Q: What does ωB97M-V//ωB97X-D3(BJ) give for the gas-phase dissociation 2-C4F8⁻ → CF3CFCCF3⁻ + F (parent molecule: (E)-octafluoro-2-butene) (remark: not checked against measurements; the ion is twisted about the double bond)?
A: The 0 K dissociation energy is 2.64 eV.

Q: What does HSE06 on r²SCAN geometries give for an O atom (bonded to 1 In and 3 Zn; 3.03 Å from the defect) at an O vacancy holding one H (charge -1; as H on metal; the missing O was bonded to 3 In; nearest metals In at 1.6 Å, In at 1.9 Å, In at 2.1 Å, Zn at 3.0 Å and Zn at 3.3 Å) in low-density a-InGaZnO$_4$ (ρ = 4.75 g/cm³) (remark: such values missed their lab check; a learned potential made the glass; it may ionize in a larger cell; metals trap two of the electrons, and in HSE06 such forms are almost never as stable as charge +1; the sign means little, as η is near 1)?
A: The electric quadrupole coupling constant C_Q of the O-17 nucleus is -1.14 MHz.